DFT results

Calculations on Li4ZnH6 [Cc] with r²SCAN yield a heat of formation of -0.32 eV/atom.
Calculations on PtSrGeO5 [C2/c] with r²SCAN yield a mean Bader atomic volume of strontium of 16.1 Å3, a mean Bader atomic volume of platinum of 12.7 Å3, a mean Bader atomic volume of germanium of 8.0 Å3 and a mean Bader atomic volume of oxygen of 13.2 Å3.
With r²SCAN, we obtain for ZnAgMgY [F-43m] (remark: metallic, and in good metals electrons carry most of the heat) a ratio of bulk modulus to shear modulus of 2.27, a vl of 4.33 km s⁻¹, a vt of 2.28 km s⁻¹, a Debye velocity of 2.55 km s⁻¹, a Debye temperature TD of 279 K and a minimum lattice contribution to the thermal conductivity of 0.66 W/(m K).
With r²SCAN+U, we obtain for Fe2Se3O12 [P2_1/c] a single-crystal elastic constant C11 of 94.1 GPa, a single-crystal elastic constant C12 of 49.6 GPa, a single-crystal elastic constant C13 of 16.2 GPa, a single-crystal elastic constant C22 of 127 GPa, a single-crystal elastic constant C23 of 31.1 GPa and a single-crystal elastic constant C33 of 82.0 GPa.